First-principles data

ferroelectric orthorhombic HfO₂, complex of Zr substituting for Hf and Ti substituting for Hf, charge -1, spin 1/2, about C1 symmetry, nucleus: Hf with 7 O at 2.05 to 2.29 Å, 3.37 Å from the atom with the most spin | HSE06 (remark: the electron may be partly the host's own) | net spin on the atom (in its Voronoi cell) 0.001 electrons | net d spin on the atom (in its PAW sphere) 0.001 electrons